ordered NaTa0.5Nb0.5O3 [P4/m, #83] / PBE (remark: doubtful) / hole effective mass (harmonic mean over directions): 1.651 m_e
I2Mn, isolated sheet, uniaxially strained by -1% along a shortest lattice vector / PBE / net spin moment: 0.0 μB per atom
Ag12GdNi [Fm-3c, #226] / PBE+U / a-axis lattice constant: 12.94 Å
C2MoV [Pmma, #51], biaxial ε∥ = +1%, (010) plane / PBE / a-axis lattice constant: 5.579 Å / cell length b: 2.868 Å / c: 5.052 Å / mass per unit volume: 7.024 g cm⁻³ / mean distance to the closest neighbouring atom: 2.160 Å / d_min(V–first shell): 2.146 Å
anatase-type SnO2 [I41/amd] / WC (remark: doubtful: it includes the strain energy of another functional's geometry) / E_form: -1.7 eV/atom [measured: SnO2 (rutile, P42/mnm): formation enthalpy -138.8 kcal/mol]
S3SeSnTa, isolated sheet, biaxial strain ε∥ = -1% / PET-MAD-S 1.6 (machine-learned potential) / E_strain: 1.836 meV per atom / average in-plane stress σ2D (+ tensile, − compressive): -0.753 N/m
CuPbZr [P6_3/mmc, #194], biaxial ε∥ = +1.2%, (0001) plane / rev-vdW-DF2 / mean density of states in a window of roughly ±0.2 eV centred on EF: 0.407 states/eV per atom
Co4NiSi10 [R-3m, #166], +1.5% shear, axes [1-100] and [0001] / GFN1-xTB (tight binding) / E_strain: 0.320 meV per atom / shearing stress (τ): 0.505 GPa
MoReS4, isolated sheet / r2SCAN / mean density of states in a window of roughly ±0.2 eV centred on EF: 0.558 states/eV per atom
ordered Ge0.5Si0.5O2 [Cmmm, #65], biaxial ε∥ = -2%, (001) plane / rigid-ion Morse (force field) (remark: without LO-TO splitting) / top zone-centre optical mode: 1042 cm^-1
In6N5P [P3m1, #156] / PET-OMat-S (machine-learned potential) (remark: without LO-TO splitting) / top zone-centre optical mode: 534 cm^-1
Ir3Rh [C2/m], +3.38% shear strain between [100] and [010] / r2SCAN / calculated VBM–CBM gap: 0.0 eV